zinc silicate phase II by QSGW with the vertex => band gap by QSGW with the vertex 6.66 eV, least direct gap by QSGW with the vertex 6.74 eV; vs measured: Zn2SiO4 (willemite, R-3): band gap 5.4 eV
Tl3AsSe3 (space group R3m) by QSGW with the vertex => band gap by QSGW with the vertex 1.46 eV, least direct gap by QSGW with the vertex 1.46 eV; vs measured: band gap 1.3 eV
ScTaO₄ (scandium tantalate) (space group I4₁md, No. 109) by QSGW with the vertex => band gap by QSGW with the vertex 5.97 eV, least direct gap by QSGW with the vertex 6.24 eV
MgGa₂SiP₄ (space group I4̄2m, No. 121) by QSGW with the vertex => band gap by QSGW with the vertex 2.50 eV, least direct gap by QSGW with the vertex 2.50 eV
K₂VSbS₅ (space group P2₁/m, No. 11) by QSGW with the vertex => band gap by QSGW with the vertex 2.60 eV, least direct gap by QSGW with the vertex 2.60 eV
Cd₂ZnBeSe₄ (space group I4̄, No. 82) by QSGW with the vertex => band gap by QSGW with the vertex 2.86 eV, least direct gap by QSGW with the vertex 2.86 eV
SrZrN₂ (space group R3̄m, No. 166) by QSGW with the vertex => band gap by QSGW with the vertex 1.57 eV, least direct gap by QSGW with the vertex 2.09 eV
BaGe₄O₉ (barium tetragermanate) (space group C2, No. 5) by QSGW with the vertex => band gap by QSGW with the vertex 6.84 eV, least direct gap by QSGW with the vertex 6.84 eV
YCdScTe₄ (space group Imma, No. 74) by QSGW with the vertex => band gap by QSGW with the vertex 1.02 eV, least direct gap by QSGW with the vertex 1.02 eV
In₂(CO₃)₃ (space group R3̄c, No. 167) by QSGW with the vertex => band gap by QSGW with the vertex 7.97 eV, least direct gap by QSGW with the vertex 8.02 eV
AgAu₂In₃O₆ (space group C2/m, No. 12) by QSGW with the vertex => band gap by QSGW with the vertex 2.13 eV, least direct gap by QSGW with the vertex 2.13 eV
NaLa(CN2)2 (space group I422) by QSGW with the vertex => band gap by QSGW with the vertex 5.53 eV, least direct gap by QSGW with the vertex 5.74 eV
Cd2BeO3 (space group Cmc21) by QSGW with the vertex => band gap by QSGW with the vertex 3.23 eV, least direct gap by QSGW with the vertex 3.51 eV
Zn4PS2I (space group I-4) by QSGW with the vertex => band gap by QSGW with the vertex 3.14 eV, least direct gap by QSGW with the vertex 3.14 eV
A-type yttria (space group P3̄m1, No. 164) by QSGW with the vertex => band gap by QSGW with the vertex 7.12 eV, least direct gap by QSGW with the vertex 7.27 eV; vs measured: Y2O3 (Ia-3): band gap 5.5 eV, band gap 5.8 eV
SrMgSbCl (space group R-3m) by QSGW with the vertex => band gap by QSGW with the vertex 2.80 eV, least direct gap by QSGW with the vertex 3.16 eV